B3LYP-D4/C-PCM with no outer waters run on [Cu(C4H4O6)(H2O)2]- (solvent: water), roughly seesaw, singlet, ligand bound by 2 alcohol OH, protonated at coordinated alcohol O ×2; ligand, in any protonation state: L-tartrate finished: shortest bond length from Cu to the ligand's alcohol OH = 2.404 Å, longest bond length from Cu to the ligand's alcohol OH = 2.540 Å, Cu–OH2 bond length = 1.968 angstrom